Compound  Symmetry  Case  Functional  Remark  Result  lab value
MgY2O4  #64  -  DD-RSH-CAM  -  calculated minimum vertical band gap 6.935 eV  -
Cu2Sn3GeTe6  C2/m  -  PET-OMAD-S (machine-learned potential)  -  volume 25.6 Å³/atom  -
D022 titanium trialuminide  #139  -  HSE06  -  calculated VBM–CBM gap 0.00 eV  TiAl3 (phase not stated): band gap = 0 eV (metallic, no gap)
Y3Au4As4  Immm  -  r2SCAN  -  D(E) averaged from about 0.4 eV below to about 0.4 eV above E_F 0.378 states/eV per atom  -
NbCo2  #194  -  AM05  -  magnetic moment per atom 0.25 Bohr magnetons per atom  -
C20H8F2Mn2O8S2  P-1  -  r2SCAN  doubtful: it includes the strain energy of another functional's geometry  ΔH_f -0.47 eV per atom  -
Pt5CuP  #123  -  r2SCAN-L  -  calculated VBM–CBM gap 0.00 eV  -
Ba2SrAg3In9  Fmm2  -  PBEsol  -  volume 26.8 Å³/atom  -
TaV3Ir2Co4  Cmmm  -  BEEF-vdW  doubtful: it includes the strain energy of another functional's geometry  ΔE relative to the Amm2 configuration -17.87 meV per atom  -
Zn5HgSe3Te3  #156  1 GPa  PBEsol  -  strong-absorption edge at α = 10 × 10⁴ cm⁻¹ 2.489 eV; reflectivity R(λ = 589 nm) 28.85 %; index of refraction n for 589 nm light 3.296; extinction coefficient k at 589 nm 0.274; index of refraction n for 193 nm light 1.641; extinction coefficient k at 193 nm 2.445  -
ZrSPo  #62  uniaxial strain ∥ [100]: +3%  r2SCAN+D3(BJ)  -  strain energy 6.377 meV per atom; stress along the uniaxial loading direction (positive for tension) 2.349 GPa  -
AgHg2InSe4  Ama2  -  PET-MAD-S 1.6 (machine-learned potential)  -  volume 28.8 Å³/atom  -
NaAgCdSeS  #156  uniaxial strain ∥ [1-100]: +3%  r2SCAN  -  strain energy 3.006 meV per atom; stress along the uniaxial loading direction (positive for tension) 1.474 GPa  -
SrCaCd2O4  #139  -  TASK  -  D(E) averaged from about 0.2 eV below to about 0.2 eV above E_F 0.037 states/eV per atom  -
Ru6Cd5P  Immm  at 20 GPa  BEEF-vdW  -  calculated VBM–CBM gap 0.00 eV  -
uranium diantimonide  #205  -  PBEsol  without LO-TO splitting  highest-frequency Γ mode without LO–TO splitting 137 cm-1  -